Computed values

Compound; Symmetry; System; Method; Mean frequency-normalised phonon broadening at 600 K from HSE06 Boltzmann transport with one element's atomic mass artificially changed [%]
MgCrP2O7; C2; temperature: 600, mass of: Cr, mass: 12.0; Boltzmann equation in the hybrid HSE06, with Cr's mass set to 12; 11.91